When Zn<sub>7</sub>Se<sub>2</sub>S<sub>4</sub>Te in No. 8 is calculated with optB88-vdW (remark: doubtful: it includes the strain energy of another functional's geometry), the Zn<sub>7</sub>Se<sub>6</sub>Te–Zn<sub>7</sub>S<sub>6</sub>Te mixing energy (Imm2 endmembers as reference) is 5.489 meV per atom.